Computed values

Mo7Cr in R-3m, No. 166, copper substituting for chromium (Cu_Cr), sublattice concentration 1/4 by HSE -> electronic DOS in a window of about ±0.4 eV centered on the Fermi energy 0.472 states/eV per atom
Ti2PtSi2 in P4/mbm, neutral Ti-on-Pt antisite, 30-atom cell, from the pure elements by r²SCAN -> defect formation energy 1.40 eV
CaScSe2 in P4/nmm, (100) surface, 7.9 Å film by vdW-DF-cx -> work function 2.48 eV
RbUO3 in Pm-3m, No. 221, sodium substituting for rubidium (Na_Rb), sublattice concentration 1/8 by HSE (remark: doubtful) -> calculated widest DOS gap near the Fermi level EF 3.404 eV
La2Pd4InGe3 in P-4m2, No. 115, neutral palladium antisite on the germanium site (Pd_Ge) (4-fold site), 30-site supercell by r²SCAN -> average outward displacement of the defect's nearest neighbors 0.185 Å, maximum host-atom displacement 0.236 Å
HfAgZn, (10-10) film, about 13 Å thick (on the ordered crystal's own axes), with Cd for the outermost Ag by GGA-PBEsol -> electronic DOS in a window of about ±0.2 eV centered on the Fermi energy 0.771 states/eV per atom
Cu3Au-type TiIr3, indium substituting for titanium (In_Ti), sublattice concentration 1/8 by HSE -> electronic DOS in a window of about ±0.4 eV centered on the Fermi energy 0.567 states/eV per atom
BaCoSi2 in Pmmn, (100) surface, 5.8 Å film by r2SCAN+rVV10 -> electronic DOS in a window of about ±0.2 eV centered on the Fermi energy 0.737 states/eV per atom